an O vacancy with added 2 F near the interface of amorphous HfO2 on amorphous In2O3, 1.0 Å into the amorphous HfO2 from interface 1
functional: r2SCAN meta-GGA
remark: one site in one model; shallow levels aren't counted
q for E$_{VBM}$ ≤ E$_{F}$ ≤ E$_{CBM}$ in a-In$_{2}$O$_{3}$: 0.00 e

Sb_4 on α-cristobalite SiO$_{2}$(101) with 4.9 F/nm², lowest in energy among the heaped or upright isomers
functional: r²SCAN+rVV10
d$_{min}$(Sb-Sb) in the cluster: 2.82 Å
shortest distance to a surface F atom: 3.60 Å
net Bader charge of the cluster: 0.07 e
Hirshfeld net spin population N↑ − N↓ of the cluster: 0.0 μB
cluster–support adhesion energy, E$_{adh}$ (gas-phase cluster fixed in the adsorbed geometry as reference, positive for binding): 0.38 eV

CuAu-ordered Ga$_{0.5}$Al$_{0.5}$As (P$\bar{4}$m2, tetragonal), point defect La$_{\mathrm{Al}}$, alloy with an ordered atomic arrangement
functional: HSE06 hybrid DFT
remark: this charge state isn't settled
nearest-neighbour distance d$_{NN}$ of La (neighbour: As), charge +2: 2.80 Å
magnitude of the La displacement from its lattice site for defect charge +2: 0.93 Å
nearest-neighbour distance d$_{NN}$ of La (neighbour: As), charge 0: 2.78 Å
magnitude of the La displacement from its lattice site for defect charge 0: 0.95 Å

pristine Ru(0001), reaction RuO4 → RuO3* + O* at a full inhibitor layer of methanethiol (bound by MeSH → CH3S* + ½ H2; 6.3 per nm²), lateral cell area 1.57 nm², under 10 Pa of gas
functional: transition-state theory on optB88-vdW//r²SCAN+rVV10
remark: not checked against measurements; an unconfirmed saddle; other bonds change too; the inhibitors move aside, over an unknown barrier; with estimated vibrations
decadic logarithm of the reverse reaction rate constant, k in s⁻¹, at 250 °C: 7.3
log10 of the reactive sticking coefficient at 250 °C: 0.0